Calculated properties

crystal & symmetry & system & method & remark & result \\
\hline
Ga2NP & R3m & at 8 GPa & sX-LDA & - & theoretical band gap 0.00 eV \\
ordered InP0.2As0.8 & Imm2 & - & r2SCAN & doubtful: the gap is so narrow that the bands may be inverted & mean electron mass 0.02 electron masses \\